Computed values

We ran PBE with ACBN0's U's on Sr2Ni2O3F2 (Fmmm) and found that its average ACBN0 Hubbard U on the p orbitals of the most electronegative anion is 9.0 eV.